Calculated properties

We ran r2SCAN+rVV10 on the reaction Si-CH3 + HBr → Si-Br + CH4 of one molecule with one Si-CH3 bond in low-k organosilicate glass (SiCOH) with a 2:3 CH3:Si ratio (Si27C18O45H54 supercell) (initial state with the molecule next to the bond, one site chosen for a low-lying TS, bond length 1.85 Å, attacked Si neighbors: 3 O + 1 C, leaving C neighbors: 3 H + 1 Si, angles to the bond: 110°, 111°, 112°) (remark: the glass is a bond-switching model) and found that its Bader charge on the attacked Si atom is 3.15 e, its Bader effective charge of the departing C atom is -0.73 e, its Bader effective charge of the Br atom originating from the molecule is -0.22 e and its Bader charge on the transferred H atom is 0.22 e.

We ran r2SCAN+rVV10 on the reaction Si-O + H2 → Si-H + H-O of one molecule with one Si-O bond in amorphous Si36O75H6 cell representing SiO2 with one OH per six silicon atoms (before gas exposure, at one 1.63 Å bond chosen for a low TS, where the attacked Si is 4-fold coordinated by O and the leaving O is 2-fold coordinated by Si with a bond angle of 138°) (remark: the glass is a bond-switching model) and found that its Bader charge on the attacked Si atom is 3.26 e and its Bader effective charge of the departing O atom is -1.63 e.

We ran r2SCAN+rVV10 on the reaction Si-O + HF → Si-F + H-O of one molecule with one Si-O bond in non-crystalline SiOCN with 11 atom % H (represented by Si40O40N18C10H14) (at one 1.66 Å bond picked as typical, with the attacked Si bonded to 2 O, 1 N and 1 C, and the leaving O to 2 Si at an angle of 120° to the bond, before the molecule comes) (remark: the glass is a bond-switching model) and found that its Bader charge on the attacked Si atom is 3.07 e and its Bader effective charge of the departing O atom is -1.63 e.

When the reaction Si-Si + H2 → Si-H + H-Si of one molecule with one Si-Si bond in hydrogenated amorphous silicon, with 10% H (modelled as H12Si108) (at one 2.44 Å bond picked as typical, with the attacked Si bonded to 4 Si, and the leaving Si to 4 Si at angles of 99°, 107° and 132° to the bond, in the product) is calculated with r2SCAN+rVV10 (remark: a learned potential made the glass), the Bader charge on the attacked Si atom is 0.56 e, the Bader effective charge of the departing Si atom is 0.55 e, the partial charge (Bader) on the attacking H of the molecule is -0.62 e and the Bader charge on the transferred H atom is -0.64 e.

When the reaction Si-N + H2 → Si-H + H-N of one molecule with one Si-N bond in Si44N62H26 supercell representing amorphous SiN:H with 20 at% H (one typical site with d(Si–N) = 1.71 Å, CN(attacked Si) = 4 N, CN(leaving N) = 3 Si, ∠Si–N–Si = 111° and 131° to this bond, evaluated in the reactant complex) is calculated with r2SCAN+rVV10 (remark: the glass is a bond-switching model), the Bader charge on the attacked Si atom is 3.09 e, the Bader effective charge of the departing N atom is -2.32 e, the partial charge (Bader) on the attacking H of the molecule is 0.01 e and the Bader charge on the transferred H atom is -0.04 e.

When the reaction Si-N + NH3 → Si-NH2 + H-N of one molecule with one Si-N bond in hydrogenated amorphous silicon carbon nitride (SiCN:H) with 21 at.% H (model composition Si46N32C26H28) (at one 1.81 Å bond picked as typical, with the attacked Si bonded to 3 N and 1 C, and the leaving N to 3 Si at angles of 113° and 121° to the bond, with the molecule beside it, before it reacts) is calculated with r2SCAN+rVV10 (remark: the glass is a bond-switching model), the Bader charge on the attacked Si atom is 3.02 e, the Bader effective charge of the departing N atom is -2.29 e, the Bader effective charge of the N atom originating from the molecule is -1.24 e and the Bader charge on the transferred H atom is 0.40 e.

When the reaction Si-CH3 + HF → Si-F + CH4 of one molecule with one Si-CH3 bond in carbon-doped oxide (SiCOH) with one CH3 for every three Si (amorphous Si30C10O55H30 model) (at one 1.83 Å bond picked for a low product, with the attacked Si bonded to 3 O and 1 C, and the leaving C to 3 H and 1 Si at angles of 110°, 111° and 112° to the bond, before the molecule comes) is calculated with r2SCAN+rVV10 (remark: the glass is a bond-switching model), the Bader charge on the attacked Si atom is 3.15 e and the Bader effective charge of the departing C atom is -0.73 e.

When the reaction Si-CH3 + H2 → Si-H + CH4 of one molecule with one Si-CH3 bond in hydrogenated amorphous silicon carbon nitride (SiCN:H) with 39 at.% H (model composition Si36N22C28H54) (at one 1.87 Å bond picked as typical, with the attacked Si bonded to 1 H and 3 C, and the leaving C to 3 H and 1 Si at angles of 105°, 113° and 114° to the bond, with the molecule beside it, before it reacts) is calculated with r2SCAN+rVV10 (remark: the glass is a bond-switching model), the Bader charge on the attacked Si atom is 2.74 e, the Bader effective charge of the departing C atom is -0.74 e, the partial charge (Bader) on the attacking H of the molecule is -0.02 e and the Bader charge on the transferred H atom is 0.01 e.